* OH-terminated m-HfO₂(-111) (terminal OH: 2.3 nm⁻², bridging OH: 2.3 nm⁻²), surface Hf atom (bonded to 6 O, and to O of the adsorbate; 1.6 Å below the adsorbate-free surface's top heavy atom; one of 2 alike) beside the adsorbed product of the step O-MoO2Cl* + H2O → O-MoO2(OH)* + HCl (earlier: MoO2Cl2 binds at O-H and loses Cl as HCl), coverage 0.76 per nm²: PBEsol ΔSCF on r²SCAN+rVV10 geometries (remark: its lab check passed, but had no case like this; the product may have lower forms; less sure for a transition metal in a compound) core-level Hf 4f7/2 binding-energy shift (relative to the substrate's own line) 0.15 eV